zinc-blende ZnSe (F-43m), chlorine-indium pair (ClSe–InZn), Cs-symmetric defect, net charge 0 | RPBE at r2SCAN's lattice (remark: the structure may be metastable in r2SCAN) | mean Cl–Zn distance over 2 neighbors of the defect Cl atom in a 64-site cell with one k-point 2.386 Å